{"formula": "ErMnO3", "sg": "Pnma", "case": "transition: Curie", "xc": "HSE06 fit to orders", "Weiss temperature θ from exchange constants fitted to HSE06 spin-configuration energies [K]": 17, "observed": "ErMnO3 (hexagonal, P63cm): Curie-Weiss temperature = -10.5 K (rare-earth sublattice, Curie-Weiss fit below the Mn Néel temperature TN1)"}